First-principles data

| Crystal | Symmetry | System | Functional | Remark | Result |
|---|---|---|---|---|---|
| hexagonal LiSrAs | P-6m2 | elements: metals | r²SCAN | another defect is cheaper | lowest formation energy of an AB + BA antisite defect pair 1.79 eV |
| cubic Ca6In2O | Fm-3m | - | r²SCAN | - | G-modulus 14 GPa; Young's modulus 37 GPa |
| monoclinic CuGeAsTe | C2/m | - | r²SCAN | - | theoretical density 5.72 g/cm^3; ΔE vs. competing phases 46 meV/atom; cohesion energy 3.28 eV atom⁻¹; DOS(EF) 0.27 per eV per atom |
| ZrTi3O8 | C2/c | (110) surface | the study of adsorption in HSE06+D4 (starting from r2SCAN's structures) | - | H2O adsorption energy (HSE06+D4) -0.87 eV; NH3 adsorption energy (HSE06+D4) -1.17 eV; HSE06-D4 relative adsorption energy ΔΔE_ads(H2O − NH3) 0.30 eV |
| monoclinic Hf3SnO8 | P2 | - | r²SCAN | - | theoretical VBM–CBM gap 4.38 eV |
| tetragonal In8Ga3AlAs12 | I-4 | - | HSE06 | - | theoretical VBM–CBM gap 0.72 eV |
| trigonal Ni2ZnSn2 | P-3m1 | - | r²SCAN | - | bulk elastic modulus 117 GPa |
| MgRh2Ge2 | P-3m1 | (0001) surface | r²SCAN | - | γ_surf 0.65 J/m^2 |